First-principles data

compound; space group; case; method; longest Si–neighbour distance in the first coordination sphere [Å]; ε⊥ (normal to the (001) plane) [%]
Co2GeSi; P21; +0.5% biaxial strain in the (001) plane; DFT (PBEsol); 2.814; -0.437
Si5GeN8; Pm; +3% biaxial strain in the (001) plane; DFT (PBE); 1.804; -2.143